Computed values

Q: What does r2SCAN give for SrCaTi<sub>2</sub>O<sub>6</sub> (space group Cmcm, no. 63)?
A: The atomic volume is 12 Å3/atom.

Task: estimate the r²SCAN+U result for CsKMnF4 (space group I4mm).
Answer: electron DOS effective mass 0.50 mₑ, conduction band effective density of states N<sub>c</sub> at 300 K 8.9e+18 cm⁻³, gap to the next-higher conduction band in the same spin channel 1.44 eV, hole effective mass m<sub>h</sub>* 42 mₑ, valence-band density-of-states effective mass 26 mₑ and N<sub>v</sub> at 300 K 3.4e+21 cm⁻³

Task: estimate the r²SCAN+rVV10 result for Ba(OH)2·3H2O (space group Pnma).
Answer: C<sub>11</sub> 63.1 GPa, C<sub>12</sub> 33.7 GPa, C<sub>13</sub> 25.8 GPa, C<sub>22</sub> 51.4 GPa, C<sub>23</sub> 26.0 GPa and C<sub>33</sub> 57.6 GPa

Q: What does r²SCAN+rVV10 give for Rb<sub>2</sub>SnSb (space group Pbcm, no. 57)?
A: The Fermi-level density of states g(E<sub>F</sub>) in the presence of SOC is 0.12 per eV per atom.

Q: What does r²SCAN+rVV10 give for LiTi<sub>3</sub>Se<sub>6</sub> (space group P-3m1, no. 164)?
A: The modulus of rigidity (G) is 28.7 GPa, the elastic modulus (E) is 69.1 GPa, the ν is 0.20, the calculated density is 5.04 g/cm^3, the bulk modulus is 36.8 GPa and the universal elastic anisotropy index is 1.4.

Q: What does r²SCAN+rVV10 give for Cd<sub>3</sub>MnSe<sub>4</sub> (space group P-43m, no. 215)?
A: The magnetization M is 0.0 μ_B/atom.

Task: estimate the r²SCAN+rVV10 result for Cs<sub>2</sub>RbTl<sub>3</sub>Br<sub>6</sub> (space group C2/m, no. 12).
Answer: effective electron mass at 19° to the [101] direction 0.41 mₑ, electron effective mass along the b axis 0.42 mₑ and effective electron mass at 22° to the [10−1] direction 0.71 mₑ

Task: estimate the r2SCAN result for BaAuGe<sub>2</sub> (space group Cmcm, no. 63).
Answer: Ge–Ge nearest-neighbor distance 2.52 Å, minimum Au–Ge interatomic distance 2.59 Å and minimum Ba–Ge interatomic distance 3.38 Å

Task: estimate the r²SCAN+rVV10 result for La<sub>2</sub>RhSe (space group Cmcm, no. 63).
Answer: atomic volume 26 Å3/atom

Q: What does r2SCAN give for Ba<sub>2</sub>PdZn<sub>7</sub> (space group P-4m2, no. 115)?
A: The electron occupation of the 5p subshell per barium atom is 6.0, the normalized first moment of the occupied Ba 5p projected density of states about E<sub>F</sub> is -13.58 eV, the electron occupation of the 4d subshell per palladium atom is 9.7, the normalized first moment of the occupied Pd 4d projected density of states about E<sub>F</sub> is -2.83 eV, the electron occupation of the 3d subshell per zinc atom is 10 and the normalized first moment of the occupied Zn 3d projected density of states about E<sub>F</sub> is -7.37 eV.

Task: estimate the r2SCAN result for HfNi<sub>5</sub>As (space group P4/mmm, no. 123).
Answer: worst-axis ρ<sub>0λ</sub> 27.8 ×10⁻¹⁶ Ω m²

Q: What does r2SCAN give for tin thiohypodiphosphate (Sn<sub>2</sub>P<sub>2</sub>S<sub>6</sub>) (space group P2<sub>1</sub>/c, no. 14)?
A: The C<sub>44</sub> is 20.2 GPa, the C<sub>55</sub> is 16.6 GPa, the C<sub>66</sub> is 13.3 GPa, the C<sub>15</sub> is -2.6 GPa, the C<sub>25</sub> is 1.2 GPa and the C<sub>35</sub> is 2.2 GPa.